r²SCAN run on RbAcTe2 in No. 194 finished: frequency of the lowest Γ-point optical mode (negative values denote imaginary frequencies) = 22.53 cm⁻¹, mean clamped-ion dielectric constant = 5.024, n_avg (long-wavelength limit, mean over directions) = 2.241, linear birefringence (e-ray index minus o-ray index) = -0.247